First-principles data

formula & symmetry & system & functional & surface formation energy [J m-2] \\
\hline
SrPdWO6 & No. 149 & (0001) slab, terminated by half a layer of Sr over 3 O & DFT (r2SCAN) & 0.9 \\
TlMo3Se3 & No. 176 & (10-10) slab, terminated by Se over Tl & DFT (r2SCAN) & 0.1 \\
In3Te4 & R-3m & (10-11) surface, ending in half a plane of In over Te, Te, In and In & r²SCAN+rVV10 & 0.5 \\
Zr2Ti2N3 & No. 12 & (001) slab, terminated by Ti over N & DFT (r2SCAN) & 2.1 \\
Mn2SnS4 & No. 65 & (010) slab, terminated by half a layer of SnS2 over Mn2S2 & DFT (r2SCAN) & 0.4 \\
Sr2LaTa3O11 & No. 71 & (010) slab, terminated by half a layer of O over half a layer of O and Sr2LaTa3O3 & DFT (r2SCAN) & 1.4 \\
BaSnSb2 & No. 140 & (110) slab, terminated by half a layer of Ba over Sb & r²SCAN+rVV10 & 0.6 \\
L12 NbRu3 & Pm-3m & (111) surface, ending in NbRu3 over NbRu3 & DFT (r2SCAN) & 2.4 \\
syngenite (K2Ca(SO4)2·H2O) & - & (001) slab, terminated by O over O and S & DFT (r2SCAN) & 0.3 \\
LiSr2Al(CN2)4 & No. 15 & (110) slab, terminated by N over LiSrC & DFT (r2SCAN) & 0.5 \\
ScGa2 & No. 74 & (011) slab, terminated by ScGa over Ga & DFT (r2SCAN) & 1.2 \\
magnesium tin nitride & No. 33 & (010) slab, terminated by MgSnN2 over MgSnN2, pattern: 2 of 2 that end so & DFT (r2SCAN) & 1.8 \\
Cr3Ga & No. 223 & (100) slab, terminated by half a layer of Cr over Cr2Ga & DFT (r2SCAN) & 1.7 \\
LaAu2In2 & No. 139 & (101) slab, terminated by half a layer of La over In & DFT (r2SCAN) & 1.0 \\
C6H8KN5O2 & No. 15 & (10-1) slab, terminated by half a layer of K over 2 H & r²SCAN+rVV10 & 0.2 \\
SrSc2O4 & Cmcm & (100) surface, ending in SrSc2O4 over SrSc2O4 & DFT (r2SCAN) & 1.5 \\
Ba2Mn2OSe2F2 & No. 139 & (101) slab, terminated by half a layer of MnO over Ba & DFT (r2SCAN) & 0.7 \\
CuZn(OH)3Cl & No. 11 & (001) slab, terminated by Cl over 3 H & r²SCAN+rVV10 & 0.3 \\
YSc4Zn5 & No. 123 & (110) slab, terminated by YSc4Zn5 over YSc4Zn5 & DFT (r2SCAN) & 1.4 \\
FeCoGe4 & No. 65 & (111) slab, terminated by 2 Ge over FeCo & DFT (r2SCAN) & 1.2 \\
Zr2CO & R-3m & (0001) surface, ending in half a plane of O over Zr & DFT (r2SCAN) & 1.4 \\
SrSbF5 & Pbcm & (011) surface, ending in F over 2 F & DFT (r2SCAN) & 0.4 \\
WMo3 & No. 123 & (001) slab, terminated by half a layer of Mo over Mo and W & DFT (r2SCAN) & 3.4 \\
TlBe2(BO3)F2 & No. 155 & (0001) slab, terminated by half a layer of Tl over F & DFT (r2SCAN) & 0.3 \\